Simulation summary

r²SCAN+rVV10 gives the (110) surface of TiNi2Sn (Fm-3m) (6.4 Å film) a density of states within about 0.2 eV of the Fermi level of 0.905 states/eV per atom. WC predicts that the (001) PdRu5Zr6 surface (Immm) (13.8 Å film) has a density of states within about 0.2 eV of the Fermi level of 0.648 states/eV per atom. r2SCAN predicts that AgAu (P-6m2) has a density of states within about 0.2 eV of the Fermi level of 0.274 states/eV per atom and a mean Fermi velocity of 13.62 10⁵ m/s. r2SCAN predicts that the (010) Y6CSe3S2 surface (C2/m) (5.8 Å film) has a density of states within about 0.2 eV of the Fermi level of 0.656 states/eV per atom.